compound & system & functional & remark & result \\
\hline
P replacing Si at the interface between Si(111) and SiO$_{2}$, abrupt interface structure & 1.95×10¹⁴ atoms/cm² & DFT-HSE06 & includes band bending; an idealized interface; this method failed its lab check & potential step from the dopant (rise of SiO2's bands against Si's) -0.68 eV \\
Cu as an interstitial at the interface of SiO2 on Si(001), abrupt model & 1.69×10¹⁴ per cm² & DFT-HSE06 & a nearly equal site gives another shift; includes band bending; an idealized interface; this method failed its lab check & potential step from the dopant (rise of SiO2's bands against Si's) -0.37 eV \\
K as an interstitial at the interface of SiO2 on Si(001), rough model & 1.69×10¹⁴ per cm² & DFT-HSE06 & a nearly equal site gives another shift; includes band bending; a lone dopant may differ; an idealized interface; this method failed its lab check & potential step from the dopant (rise of SiO2's bands against Si's) -3.02 eV \\
Cl interstitial at the abrupt Si(111)/SiO$_{2}$ interface & 0.49×10¹⁴ atoms/cm² & DFT-r2SCAN & another sort of site lies lower; includes band bending; an idealized interface; this method failed its lab check & potential step from the dopant (rise of SiO2's bands against Si's) 0.18 eV \\
P in place of Si at the interface of SiO2 on 4H-SiC(0001) & 1.74×10¹⁴ per cm² & DFT-HSE06 & includes band bending; an idealized interface; this method failed its lab check & potential step from the dopant (rise of SiO2's bands against SiC's) -0.74 eV \\
In replacing Si at the interface between Si(001) and SiO$_{2}$, abrupt interface structure & 0.42×10¹⁴ atoms/cm² & DFT-r2SCAN & includes band bending; an idealized interface; this method failed its lab check & potential step from the dopant (rise of SiO2's bands against Si's) 0.13 eV \\
SiO$_{2}$/Si(001):B_Si, interface site, rough model & 1.69×10¹⁴ atoms/cm² & DFT-r2SCAN & a nearly equal site gives another shift; includes band bending; an idealized interface; this method failed its lab check & potential step from the dopant (rise of SiO2's bands against Si's) 0.80 eV \\
SiO$_{2}$/Si(001):N_Si, interface site, rough model & 1.69×10¹⁴ atoms/cm² & DFT-r2SCAN & another sort of site lies lower; a lone dopant may differ; an idealized interface; this method failed its lab check & potential step from the dopant (rise of SiO2's bands against Si's) -0.06 eV \\
La substituting for Si at the SiO$_{2}$/4H-SiC(0001) interface & 1.74×10¹⁴ atoms/cm² & DFT-HSE06 & includes band bending; an idealized interface; this method failed its lab check & potential step from the dopant (rise of SiO2's bands against SiC's) -1.17 eV \\
B substituting for Ge or Si at the SiO$_{2}$/Si$_{0.5}$Ge$_{0.5}$(001) interface & 1.62×10¹⁴ atoms/cm² & DFT-r2SCAN & includes band bending; an idealized interface; this method failed its lab check & potential step from the dopant (rise of SiO2's bands against Si0.5Ge0.5's) 0.55 eV \\
F interstitial at the abrupt Si(111)/SiO$_{2}$ interface & 0.49×10¹⁴ atoms/cm² & DFT-r2SCAN & another sort of site lies lower; includes band bending; an idealized interface; this method failed its lab check & potential step from the dopant (rise of SiO2's bands against Si's) 0.07 eV \\
Sb in place of Ge or Si at the interface of SiO2 on Si0.75Ge0.25(001) & 0.83×10¹⁴ per cm² & DFT-r2SCAN & includes band bending; an idealized interface; this method failed its lab check & potential step from the dopant (rise of SiO2's bands against Si0.75Ge0.25's) -0.48 eV \\
P substituting for Ge or Si at the SiO$_{2}$/Si$_{0.5}$Ge$_{0.5}$(001) interface & 1.62×10¹⁴ atoms/cm² & DFT-HSE06 & includes band bending; an idealized interface; this method failed its lab check & potential step from the dopant (rise of SiO2's bands against Si0.5Ge0.5's) -0.50 eV \\
Sb substituting for Ge or Si at the SiO$_{2}$/Si$_{0.5}$Ge$_{0.5}$(001) interface & 1.62×10¹⁴ atoms/cm² & DFT-HSE06 & a nearly equal site gives another shift; includes band bending; an idealized interface; this method failed its lab check & potential step from the dopant (rise of SiO2's bands against Si0.5Ge0.5's) -0.50 eV \\
interstitial sodium at the interface between SiO$_{2}$ and Si(001), in a structural model that includes a dimer & 0.42×10¹⁴ atoms/cm² & DFT-r2SCAN & includes band bending; an idealized interface; this method failed its lab check & potential step from the dopant (rise of SiO2's bands against Si's) -0.66 eV \\
SiO$_{2}$/Si(110):Ga_Si, interface site, graded model & 0.8×10¹⁴ atoms/cm² & DFT-r2SCAN & includes band bending; an idealized interface; this method failed its lab check & potential step from the dopant (rise of SiO2's bands against Si's) 0.21 eV \\
interstitial F atom at the GeO$_{2}$-on-Ge(111) interface & 1.79×10¹⁴ atoms/cm² & DFT-r2SCAN & another sort of site lies lower; a nearly equal site gives another shift; includes band bending; an idealized interface; this method failed its lab check & potential step from the dopant (rise of GeO2's bands against Ge's) 0.45 eV \\
Sb replacing Si at the interface between Si(111) and SiO$_{2}$, abrupt interface structure & 1.95×10¹⁴ atoms/cm² & DFT-HSE06 & a nearly equal site gives another shift; includes band bending; an idealized interface; this method failed its lab check & potential step from the dopant (rise of SiO2's bands against Si's) -0.58 eV \\